First-principles data

When the potassium silver hafnium sulfide KAgHfS3 in P2_1/m is calculated with r²SCAN, the distance to the next valence band is 0.37 eV. We ran r2SCAN+rVV10 on the lanthanum yttrium phosphide La3YP4 in Cmmm and found that its resistivity times mean free path along worst axis is 617 ×10⁻¹⁶ Ω m². We ran r²SCAN on La2C2S in C2/c and found that its unscreened plasma energy of free electrons is 2.65 eV, its least unscreened plasma energy over polarisations is 1.44 eV, its lowest plasmon is 12.18 eV, its plasmonic quality −ε1/ε2 at 633 nm is 0.68, its sunlight absorbed by an opaque piece is 54 % and its daylight through a 10 nm film is 68 %. When the barium scandium rhodium oxide Ba3ScRhO6 in R-3c is calculated with r²SCAN, the gap slope with pressure is 15.7 meV/GPa, the computed gap slope with log volume is -1.80 eV, the computed least direct gap slope with log volume is -1.99 eV and the hydrostatic bulk modulus is 115 GPa.